Calculated properties

[HSE06] wurtzite gallium nitride, F–H defect pair (F_N–H_i), lowest formation energy configuration for each q (remark: the pair may not be bound; not checked against measurements): formation energy relative to the unstrained crystal at -1.5% hydrostatic volume strain, charge +3, Fermi energy at the valence band edge = 246 meV, formation energy relative to the unstrained crystal at +1.5% hydrostatic volume strain, charge +3, Fermi energy at the valence band edge = -249 meV, formation enthalpy change of the defect in charge state +3 with -2% equibiaxial strain in the (001) plane, Fermi energy at the valence-band edge = 645 meV, formation enthalpy change of the defect in charge state +3 with +2% equibiaxial strain in the (001) plane, Fermi energy at the valence-band edge = -301 meV, change in defect formation energy at -1% strain under uniaxial stress along [100] for charge state +3, most favorable orientation, Fermi level at the VBM = 210 meV, change in defect formation energy at +1% strain under uniaxial stress along [100] for charge state +3, most favorable orientation, Fermi level at the VBM = -24 meV
[ωB97X-D3(BJ)] gaseous SiCl3(OH)⁺, doublet, cation of: trichloro(hydroxy)silane: shortest center-to-ligand Si-Cl distance = 1.965 Å, maximum centre-to-ligand Si–Cl distance = 2.080 Å, Si–O separation = 1.578 Å, smallest ∠(Cl–Si–Cl) = 79 deg, maximum Cl-Si-Cl angle = 114 deg, smallest angle between Si–Cl and Si–O bonds at the same Si atom = 111 deg
[r²SCAN+rVV10] a C dangling bond (backed by three Si) near the interface of SiO2 on the polar faces of 4H-SiC, 0.8 Å into the 4H-SiC from interface 2, the C face, (000-1), of 4H-SiC against SiO2, total charge 0, reaction: among the atoms of C• + HCl, a step that breaks Cl-H and forms Si-Cl and O-H (remark: one path at one site in one model; not checked against measurements): initial-state energy relative to the isolated neutral dangling bond and gas-phase HCl = -0.17 eV, final-state energy relative to the isolated neutral dangling bond and gas-phase HCl = 1.09 eV, reaction energy at infinite separation of reactants and products = 2.60 eV
[r2SCAN] amorphous oxide with a metal composition of In:Ga:Zn = 4:2:3, O atom (bonded to 3 In and 1 Zn; 3.93 Å from the defect) at interstitial H (charge +1; as a hydroxyl; nearest metals Ga at 2.4 Å, In at 2.7 Å, Ga at 2.8 Å, In at 2.8 Å and In at 2.8 Å) (remark: such values missed their lab check; a learned potential made the glass): ¹⁷O quadrupole coupling C_Q (eQV_zz/h) = -2.01 MHz, quadrupole asymmetry parameter η = 0.76